Calculated properties

formula, symmetry, theory, result
K2AcSbSe4, P2/m, BLYP, hole effective mass (harmonic mean over directions) 1.009 mₑ
Zn3Se2Te, Pmm2, vdW-DF3-opt1, calculated bandgap 0.86 eV